First-principles data

Q: What does r2SCAN+rVV10 give for the band of the O-H stretch of weakly hydrogen-bonded OH bonded to Si (the lower in wavenumber of 2 such; one mode per cell) at the reacting site before the step O-H* + SiH2I2 → O-SiH2I* + HI on α-cristobalite SiO2(101) slab bearing 4.9 single silanols (≡Si-OH) per square nanometer of surface (1.6 nm² per periodic cell) (remark: not checked against measurements)?
A: The IIR per cell (E ⊥ surface) is 18 km/mol.